Simulation summary

Task: estimate the SCAN result for TiSnO4 (space group P6_3mc) (remark: doubtful: it includes the strain energy of another functional's geometry).
Answer: energy of mixing from TiO2 and SnO2 in the P63/mmc structure -27.41 meV/atom